Compound, System, Theory, Remark, "(d_1,2 − d_bulk)/d_bulk for cation planes numbered from the surface (mean over both sides of the slab) [%]", "(d_2,3 − d_bulk)/d_bulk for cation planes numbered from the surface (mean over both sides of the slab) [%]"
free-standing brookite TiO2 nanosheet with (111) faces and 4 cation layers, "Miller indices referred to a 9.2 × 5.4 × 5.1 Å cell, 4 HF adsorbed per 74 Å² surface cell on each side", r2SCAN+rVV10, not checked against measurements, 0.1, 0.1